compound, case, theory, remark, "Si 2p BE (vs. EF, calibrated to one measured line) [eV]"
TaN(001)/a-SiO2/TaN(001) stack with 4.0 extra O atoms per nm², Si atom (bonded to 3 O at 1.63 to 1.65 Å and 1 Si at 2.41 Å; 1.5 Å from the defect's centre; 3.0 Å into the amorphous SiO2 from the electrode's outer plane) at an O vacancy (3.9 Å into the amorphous SiO2 from the electrode's outer plane) in a stack, PBEsol ΔSCF on r2SCAN geometries, atoms' shifts narrowly missed their lab check; one small model of the interface; the oxide's binding energies are probably too high, 102.38
amorphous SiO2 layer between (0001)-oriented ruthenium electrodes with an additional 1.1 oxygen atoms per square nanometre, added Si atom (bonded to 9 Ru at 2.48 to 2.82 Å; in the electrode's outer plane) at Si on Ru's site (in the electrode's outer plane) in a stack, LAK ΔSCF on r2SCAN geometries, atoms' shifts narrowly missed their lab check; one small model of the interface; the oxide's binding energies are probably too high, 99.62